With DFT-PBEsol, we obtain for LaCrSi (P4/nmm) a cell volume per atom of 20.5 Å³ per atom.

With GFN1-xTB (tight binding), we obtain for Pb5CdSeTe5 (P3m1) (-1.6% isotropic strain within the (0001) plane) a cell volume per atom of 29.1 Å³ per atom.

Calculations on CaPdSi2Ge (I4mm) with SevenNet-0 (machine-learned potential) yield a cell volume per atom of 19.0 Å³ per atom.

Calculations on IrIn2 (Fddd) (+3% biaxial strain in the (001) plane) with DFT-PBEsol yield a cell volume per atom of 20.3 Å³ per atom.

With DFT-PBEsol, we obtain for Sc3CoAl3Ge2 (P-62m) a cell volume per atom of 16.5 Å³ per atom.

With DFT-PBEsol, we obtain for SrCuZnAs2 (F222) (F222-ordered) a cell volume per atom of 19.8 Å³ per atom.

Calculations on ZrIr2SiGe (I4mm) with DFT-r2SCAN yield a cell volume per atom of 16.1 Å³ per atom.

Calculations on SrRhIrGe2 (I-4m2) (+1.5% biaxial strain in the (110) plane) with DFT-PBEsol yield a cell volume per atom of 19.1 Å³ per atom.

Calculations on SrMgSi (Pnma) (ε_[100] = +2%, uniaxial) with DFT-PBEsol yield a cell volume per atom of 25.0 Å³ per atom.

With DFT-r2SCAN, we obtain for VZnHgGa (I4/mmm) a cell volume per atom of 15.7 Å³ per atom.

Calculations on Zn2Al (Immm) with OFR2 yield a cell volume per atom of 14.9 Å³ per atom.

Calculations on Sn3ZnO4 (Amm2) with DFT (LDA) yield a cell volume per atom of 16.7 Å³ per atom.

With r²SCAN+D3(BJ), we obtain for AlOBr (Pmmn) a cell volume per atom of 16.4 Å³ per atom.

With PET-OMat-S (machine-learned potential), we obtain for NbCr6Ge6 (P6/mmm) a cell volume per atom of 13.8 Å³ per atom.

Calculations on MnAg5Al (P4/mmm) with DFT-r2SCAN yield a cell volume per atom of 17.9 Å³ per atom.

With HISS, we obtain for TaZrSe2 (P63/mmc) a cell volume per atom of 21.7 Å³ per atom.